Within ωB97M-V//r²SCAN+rVV10, a neutral Ga atom on In's site in clean (2×2)-reconstructed InAs(111)B surface (slab model with a 1.92 nm² lateral cell) (remark: r2SCAN+rVV10 missed its lab check) is found to have a segregation energy from the sixth atomic layer to the second atomic layer (negative if favourable) of -0.17 eV and a segregation energy from the sixth atomic layer to the fourth atomic layer (negative if favourable) of 0.10 eV.
Within r²SCAN+rVV10, a neutral Be atom on Ga's site in H-covered GaN(000-1) (H on three top atoms in four, 1.05 nm² cell) (remark: this method missed its lab check; may include the trapping of the dopant's carrier; the polar slab has an unscreened field) is found to have a segregation energy from the sixth atomic layer to the second atomic layer (negative if favourable) of -0.93 eV and a segregation energy from the sixth atomic layer to the fourth atomic layer (negative if favourable) of -0.19 eV.